LaFeCuAl<sub>5</sub> (Imm2, no. 44)
functional: PBEsol
remark: without LO-TO splitting
highest optical phonon frequency at Γ: 431 cm-1

Sc<sub>3</sub>NiGa<sub>3</sub>Ge<sub>2</sub> (P-62m, no. 189)
functional: HSE06
remark: without LO-TO splitting
highest optical phonon frequency at Γ: 273 cm-1

ZnSnGePAs (P1)
functional: PET-MAD-S 1.6 (machine-learned potential)
remark: without LO-TO splitting
highest optical phonon frequency at Γ: 334 cm-1

V<sub>7</sub>Mo (P4/mmm, no. 123)
functional: PET-OMAD-S (machine-learned potential)
remark: without LO-TO splitting
highest optical phonon frequency at Γ: 287 cm-1

W<sub>3</sub>Hf<sub>2</sub>Ta<sub>3</sub>C<sub>8</sub> (P2/m, no. 10)
functional: PBEsol
remark: without LO-TO splitting
highest optical phonon frequency at Γ: 706 cm-1

K<sub>3</sub>Nb<sub>2</sub>S<sub>11</sub> (C2/c, no. 15)
functional: PBEsol
remark: without LO-TO splitting
highest optical phonon frequency at Γ: 517 cm-1

Zr<sub>3</sub>SiN (Cmcm, no. 63)
functional: PET-OMat-S (machine-learned potential)
remark: without LO-TO splitting
highest optical phonon frequency at Γ: 495 cm-1

AgSb2Br12 (P-1)
functional: rVV10
remark: without LO-TO splitting
highest optical phonon frequency at Γ: 198 cm-1

Pt2CoAl2 (I4/mmm)
functional: PET-OMat-S (machine-learned potential)
remark: without LO-TO splitting
highest optical phonon frequency at Γ: 372 cm-1

Cs4BiPO5 (Cm)
functional: PBEsol
remark: without LO-TO splitting
highest optical phonon frequency at Γ: 874 cm-1

Sc<sub>2</sub>GeTe<sub>4</sub> (Fd-3m, no. 227)
functional: SevenNet-0 (machine-learned potential)
remark: without LO-TO splitting
highest optical phonon frequency at Γ: 186 cm-1

BaYNaTe<sub>3</sub> (Cmcm, no. 63)
functional: PBEsol
remark: without LO-TO splitting
highest optical phonon frequency at Γ: 238 cm-1

Mn<sub>2</sub>Pt<sub>2</sub>Ni<sub>3</sub> (Cmmm, no. 65)
functional: MACE-MPA-0 (machine-learned potential)
remark: without LO-TO splitting
highest optical phonon frequency at Γ: 283 cm-1

CoAl<sub>8</sub> (I4/mmm, no. 139)
functional: HSE12s
remark: without LO-TO splitting
highest optical phonon frequency at Γ: 370 cm-1

Mn<sub>2</sub>HgS<sub>2</sub>Te (Imm2, no. 44)
functional: MACE-MPA-0 (machine-learned potential)
remark: not the ground state; without LO-TO splitting
highest optical phonon frequency at Γ: 251 cm-1

Mn3Ag2 (I4/mmm)
functional: HSE06
remark: without LO-TO splitting
highest optical phonon frequency at Γ: 202 cm-1